LaHfPO6 in P312, No. 149 by PBEsol → electron effective mass 0.63 m_0
Cd3HfSe2Br6 in P21/c, No. 14 by PBEsol (remark: doubtful) → electron effective mass 0.74 m_0
HgMgSeTe in Pmn21, No. 31 by PBEsol → electron effective mass 0.07 m_0
C6H4BClF3PO2 in C2/c, No. 15 by r2SCAN+D3(BJ)-ATM → electron effective mass 6.00 m_0
SrCaFeN2 in C2/m, -0.75% uniaxial strain along [100] by PBEsol (remark: doubtful) → electron effective mass 3.24 m_0
Ca2SiSe4 in P21/m, No. 11 by r2SCAN → electron effective mass 0.63 m_0
MnPdO4 in C2/m by r2SCAN+D3(BJ) (remark: doubtful) → electron effective mass 0.97 m_0
CsB3S5 in P1, No. 1, uniaxial [100] strain of +3% by optB88-vdW → electron effective mass 1.26 m_0
Li3YAs2 in P-3m1, on the lattice of Li3AcAs2 by HSE12 → electron effective mass 0.40 m_0
CH2ClI in Pna21, No. 33, biaxially strained by +1% in the (001) plane, cell otherwise fixed by r2SCAN → electron effective mass 1.42 m_0
C18H8N4S2 in C2/m by r2SCAN+D3(BJ)-ATM → electron effective mass 1.78 m_0
In5Ga2P6As in R3m, No. 160 by r2SCAN → electron effective mass 0.09 m_0
B7As3Sb4 in R3, No. 146, -3.6% (0001) biaxial strain by PBEsol → electron effective mass 0.33 m_0
C7BrF4N in Pna21, at 1 GPa by rVV10 → electron effective mass 2.79 m_0
face-centered cubic argon by LDA → electron effective mass 0.60 m_0; vs measured: electron mass = 0.45 m_e (solid, from Wannier series of CH3I impurity, impurity exciton spectra)
C8H18As2O4 in C2/m, No. 12, at 1 gigapascals by r2SCAN+D4 → electron effective mass 3.32 m_0
indium oxide in Cmc21, No. 36, -3% (001) biaxial strain by r2SCAN → electron effective mass 0.30 m_0; vs measured: unstrained In2O3 (Ia-3): electron mass = 0.3 m_e (crystalline)
double perovskite MgLa2GeO6 by HSE06 → electron effective mass 1.37 m_0
KZn2I5 in C2, No. 5 by HISS+SOC → electron effective mass 0.36 m_0
KScS2 in P63/mmc, No. 194 by PBEsol → electron effective mass 0.67 m_0
K2Li2HfSe4 in C2/m, No. 12 by SCAN (remark: doubtful) → electron effective mass 0.46 m_0
C20H16Cl4Cu4As4 in P-1, No. 2 by LDA (remark: doubtful) → electron effective mass 4.83 m_0
C18H12N2S2 in P-1, No. 2 by LDA → electron effective mass 2.85 m_0
In2Al4As5P in P3m1, No. 156 by r2SCAN (remark: doubtful) → electron effective mass 0.18 m_0